Calculated properties

Crystal	Space group	Method	Result
GaAl5PSb3As2	Pm	vdW-DF-C09	hole mass (harmonic mean over directions) 0.161 m_e
Rb2CdI4	I4/mmm, #139	PBE+D3(BJ)	hole mass (harmonic mean over directions) 1.431 m_e
Cs2Pb2Cl3Br3	Amm2, #38	SCAN	hole mass (harmonic mean over directions) 0.284 m_e
Cs2PdPt2Se4	Fmmm, #69	r2SCAN meta-GGA	hole mass (harmonic mean over directions) 1.021 m_e; energy of mixing from Cs2Pd3Se4 and Cs2Pt3Se4 in the Fmmm structure -4.180 meV/atom
ZrGeSi4N8	Pm, #6	DFT (PBEsol)	hole mass (harmonic mean over directions) 1.287 m_e
GaBAl6N8	Pm, #6	optB88-vdW	hole mass (harmonic mean over directions) 0.851 m_e
cristobalite-type germanium(IV) oxide	P41212, #92	DFT (PBE)	hole mass (harmonic mean over directions) 2.955 m_e
NaScZn4N4	P2/m	PBE+U	hole mass (harmonic mean over directions) 0.412 m_e